DFT results

Crystal & Space group & Method & Result \\
\hline
HfPd$_{6}$In$_{5}$ & No. 65 & r2SCAN & plasma frequency 4.36 eV; rms Fermi velocity 6.23 ×10⁵ m/s; resistivity times mean free path 17.7 ×10⁻¹⁶ Ω m²; lowest plasma frequency 3.37 eV; highest plasma frequency 5.26 eV; resistivity times mean free path along best axis 12.9 ×10⁻¹⁶ Ω m² \\
La2VN3 & Immm & r2SCAN & plasma frequency 1.58 eV; rms Fermi velocity 3.15 ×10⁵ m/s; resistivity times mean free path 66.7 ×10⁻¹⁶ Ω m²; lowest plasma frequency 0.74 eV; highest plasma frequency 2.37 eV; resistivity times mean free path along best axis 32.2 ×10⁻¹⁶ Ω m² \\
ScHfC & No. 59 & r2SCAN & plasma frequency 3.24 eV; rms Fermi velocity 3.31 ×10⁵ m/s; resistivity times mean free path 16.5 ×10⁻¹⁶ Ω m²; lowest plasma frequency 2.44 eV; highest plasma frequency 3.59 eV; resistivity times mean free path along best axis 14.0 ×10⁻¹⁶ Ω m² \\
Ag$_{4}$ZnPd$_{3}$O$_{8}$ & No. 12 & r2SCAN & plasma frequency 1.94 eV; rms Fermi velocity 2.65 ×10⁵ m/s; resistivity times mean free path 36.7 ×10⁻¹⁶ Ω m²; lowest plasma frequency 1.62 eV; highest plasma frequency 2.19 eV; resistivity times mean free path along best axis 29.2 ×10⁻¹⁶ Ω m² \\
Ra$_{3}$PaO$_{6}$ & No. 148 & r2SCAN & plasma frequency 0.38 eV; rms Fermi velocity 0.52 ×10⁵ m/s; resistivity times mean free path 180 ×10⁻¹⁶ Ω m²; lowest plasma frequency 0.35 eV; highest plasma frequency 0.40 eV; resistivity times mean free path along best axis 171 ×10⁻¹⁶ Ω m² \\
Nb$_{6}$W$_{5}$Mn & No. 71 & r2SCAN & plasma frequency 4.69 eV; rms Fermi velocity 4.84 ×10⁵ m/s; resistivity times mean free path 11.9 ×10⁻¹⁶ Ω m²; lowest plasma frequency 3.43 eV; highest plasma frequency 5.80 eV; resistivity times mean free path along best axis 8.25 ×10⁻¹⁶ Ω m² \\
La$_{2}$MgSn$_{8}$ & No. 123 & r2SCAN & plasma frequency 5.25 eV; rms Fermi velocity 7.62 ×10⁵ m/s; resistivity times mean free path 14.8 ×10⁻¹⁶ Ω m²; lowest plasma frequency 4.82 eV; highest plasma frequency 5.46 eV; resistivity times mean free path along best axis 13.9 ×10⁻¹⁶ Ω m² \\
TaCuSi & No. 62 & r2SCAN & plasma frequency 2.16 eV; rms Fermi velocity 5.38 ×10⁵ m/s; resistivity times mean free path 58.7 ×10⁻¹⁶ Ω m²; lowest plasma frequency 2.04 eV; highest plasma frequency 2.34 eV; resistivity times mean free path along best axis 52.0 ×10⁻¹⁶ Ω m² \\
V$_{2}$Ni$_{3}$Ru$_{3}$ & No. 47 & r2SCAN & plasma frequency 4.08 eV; rms Fermi velocity 3.47 ×10⁵ m/s; resistivity times mean free path 11.4 ×10⁻¹⁶ Ω m²; lowest plasma frequency 2.76 eV; highest plasma frequency 4.84 eV; resistivity times mean free path along best axis 7.69 ×10⁻¹⁶ Ω m² \\
Na$_{3}$Mn$_{2}$Te$_{4}$ & No. 15 & r2SCAN+rVV10 & plasma frequency 0.67 eV; rms Fermi velocity 2.45 ×10⁵ m/s; resistivity times mean free path 295 ×10⁻¹⁶ Ω m²; lowest plasma frequency 0.15 eV; highest plasma frequency 1.11 eV; resistivity times mean free path along best axis 110 ×10⁻¹⁶ Ω m² \\
Y$_{2}$Ir$_{4}$ZnSn$_{3}$ & No. 115 & r2SCAN & plasma frequency 3.78 eV; rms Fermi velocity 4.59 ×10⁵ m/s; resistivity times mean free path 17.0 ×10⁻¹⁶ Ω m²; lowest plasma frequency 2.99 eV; highest plasma frequency 4.12 eV; resistivity times mean free path along best axis 14.5 ×10⁻¹⁶ Ω m² \\
Zr2Co2Al & Cmmm & r2SCAN & plasma frequency 3.09 eV; rms Fermi velocity 3.63 ×10⁵ m/s; resistivity times mean free path 19.9 ×10⁻¹⁶ Ω m²; lowest plasma frequency 1.65 eV; highest plasma frequency 3.65 eV; resistivity times mean free path along best axis 14.1 ×10⁻¹⁶ Ω m² \\
Sr2Mg6Au3 & P-62m & r2SCAN & plasma frequency 4.54 eV; rms Fermi velocity 6.30 ×10⁵ m/s; resistivity times mean free path 15.9 ×10⁻¹⁶ Ω m²; lowest plasma frequency 4.04 eV; highest plasma frequency 5.42 eV; resistivity times mean free path along best axis 11.9 ×10⁻¹⁶ Ω m² \\
Hf$_{3}$Cu$_{2}$ & No. 139 & r2SCAN & plasma frequency 3.74 eV; rms Fermi velocity 3.76 ×10⁵ m/s; resistivity times mean free path 14.4 ×10⁻¹⁶ Ω m²; lowest plasma frequency 2.48 eV; highest plasma frequency 4.24 eV; resistivity times mean free path along best axis 11.2 ×10⁻¹⁶ Ω m² \\
Ca$_{2}$CuSn$_{3}$ & No. 25 & r2SCAN & plasma frequency 3.14 eV; rms Fermi velocity 5.98 ×10⁵ m/s; resistivity times mean free path 31.0 ×10⁻¹⁶ Ω m²; lowest plasma frequency 2.83 eV; highest plasma frequency 3.47 eV; resistivity times mean free path along best axis 26.6 ×10⁻¹⁶ Ω m² \\
HfAu$_{5}$ & No. 65 & r2SCAN & plasma frequency 5.20 eV; rms Fermi velocity 6.78 ×10⁵ m/s; resistivity times mean free path 12.8 ×10⁻¹⁶ Ω m²; lowest plasma frequency 4.28 eV; highest plasma frequency 6.14 eV; resistivity times mean free path along best axis 9.39 ×10⁻¹⁶ Ω m² \\
V$_{2}$RhPd$_{8}$ & No. 12 & r2SCAN & plasma frequency 3.01 eV; rms Fermi velocity 2.59 ×10⁵ m/s; resistivity times mean free path 16.7 ×10⁻¹⁶ Ω m²; lowest plasma frequency 2.69 eV; highest plasma frequency 3.17 eV; resistivity times mean free path along best axis 14.7 ×10⁻¹⁶ Ω m² \\
Ca$_{3}$Pd$_{4}$Si$_{4}$ & No. 71 & r2SCAN & plasma frequency 4.24 eV; rms Fermi velocity 5.77 ×10⁵ m/s; resistivity times mean free path 16.6 ×10⁻¹⁶ Ω m²; lowest plasma frequency 3.04 eV; highest plasma frequency 4.99 eV; resistivity times mean free path along best axis 12.2 ×10⁻¹⁶ Ω m² \\
Ba$_{2}$InBi$_{3}$ & No. 62 & r2SCAN+rVV10 & plasma frequency 1.31 eV; rms Fermi velocity 3.05 ×10⁵ m/s; resistivity times mean free path 98.9 ×10⁻¹⁶ Ω m²; lowest plasma frequency 0.98 eV; highest plasma frequency 1.65 eV; resistivity times mean free path along best axis 69.1 ×10⁻¹⁶ Ω m² \\
BaPd & No. 63 & r2SCAN & plasma frequency 1.53 eV; rms Fermi velocity 4.45 ×10⁵ m/s; resistivity times mean free path 99.8 ×10⁻¹⁶ Ω m²; lowest plasma frequency 1.28 eV; highest plasma frequency 1.85 eV; resistivity times mean free path along best axis 68.4 ×10⁻¹⁶ Ω m² \\
Sc2IrSi3 & Cm & r2SCAN & plasma frequency 3.55 eV; rms Fermi velocity 3.82 ×10⁵ m/s; resistivity times mean free path 16.2 ×10⁻¹⁶ Ω m²; lowest plasma frequency 2.97 eV; highest plasma frequency 4.01 eV; resistivity times mean free path along best axis 12.6 ×10⁻¹⁶ Ω m² \\
CrMnFe$_{2}$N & No. 123 & r2SCAN & plasma frequency 3.75 eV; rms Fermi velocity 2.54 ×10⁵ m/s; resistivity times mean free path 10.6 ×10⁻¹⁶ Ω m²; lowest plasma frequency 3.35 eV; highest plasma frequency 3.94 eV; resistivity times mean free path along best axis 9.78 ×10⁻¹⁶ Ω m² \\
La$_{3}$CrC$_{3}$ & No. 63 & r2SCAN & plasma frequency 2.45 eV; rms Fermi velocity 3.59 ×10⁵ m/s; resistivity times mean free path 30.5 ×10⁻¹⁶ Ω m²; lowest plasma frequency 1.79 eV; highest plasma frequency 3.39 eV; resistivity times mean free path along best axis 16.6 ×10⁻¹⁶ Ω m² \\
Zr$_{4}$ReZn$_{3}$ & No. 123 & r2SCAN & plasma frequency 2.77 eV; rms Fermi velocity 3.73 ×10⁵ m/s; resistivity times mean free path 25.0 ×10⁻¹⁶ Ω m²; lowest plasma frequency 1.69 eV; highest plasma frequency 3.18 eV; resistivity times mean free path along best axis 19.5 ×10⁻¹⁶ Ω m² \\
Co2Ta9S6 & P-62m & r2SCAN & plasma frequency 1.16 eV; rms Fermi velocity 1.58 ×10⁵ m/s; resistivity times mean free path 63.3 ×10⁻¹⁶ Ω m²; lowest plasma frequency 0.95 eV; highest plasma frequency 1.49 eV; resistivity times mean free path along best axis 38.3 ×10⁻¹⁶ Ω m² \\
HfAu$_{6}$Al & No. 12 & r2SCAN & plasma frequency 4.01 eV; rms Fermi velocity 6.98 ×10⁵ m/s; resistivity times mean free path 23.0 ×10⁻¹⁶ Ω m²; lowest plasma frequency 3.13 eV; highest plasma frequency 4.67 eV; resistivity times mean free path along best axis 17.3 ×10⁻¹⁶ Ω m² \\
Ti6AgIn5 & Cmmm & r2SCAN & plasma frequency 2.73 eV; rms Fermi velocity 4.52 ×10⁵ m/s; resistivity times mean free path 30.7 ×10⁻¹⁶ Ω m²; lowest plasma frequency 1.65 eV; highest plasma frequency 3.23 eV; resistivity times mean free path along best axis 21.9 ×10⁻¹⁶ Ω m² \\
Y3RhPt2Sn3 & P-62m & r2SCAN & plasma frequency 3.65 eV; rms Fermi velocity 5.31 ×10⁵ m/s; resistivity times mean free path 20.2 ×10⁻¹⁶ Ω m²; lowest plasma frequency 2.69 eV; highest plasma frequency 5.05 eV; resistivity times mean free path along best axis 10.6 ×10⁻¹⁶ Ω m² \\
NiCuAl & No. 194 & r2SCAN & plasma frequency 6.98 eV; rms Fermi velocity 7.42 ×10⁵ m/s; resistivity times mean free path 7.70 ×10⁻¹⁶ Ω m²; lowest plasma frequency 6.84 eV; highest plasma frequency 7.06 eV; resistivity times mean free path along best axis 7.56 ×10⁻¹⁶ Ω m² \\
Y$_{2}$B$_{3}$C$_{2}$ & No. 65 & r2SCAN & plasma frequency 4.69 eV; rms Fermi velocity 5.85 ×10⁵ m/s; resistivity times mean free path 13.8 ×10⁻¹⁶ Ω m²; lowest plasma frequency 4.07 eV; highest plasma frequency 5.46 eV; resistivity times mean free path along best axis 10.3 ×10⁻¹⁶ Ω m² \\
Sc$_{2}$Rh & No. 227 & r2SCAN & plasma frequency 1.47 eV; rms Fermi velocity 1.19 ×10⁵ m/s; resistivity times mean free path 30.6 ×10⁻¹⁶ Ω m² \\
Pt2AuZn6 & Immm & r2SCAN & plasma frequency 7.34 eV; rms Fermi velocity 11.3 ×10⁵ m/s; resistivity times mean free path 10.8 ×10⁻¹⁶ Ω m²; lowest plasma frequency 6.12 eV; highest plasma frequency 7.98 eV; resistivity times mean free path along best axis 9.36 ×10⁻¹⁶ Ω m² \\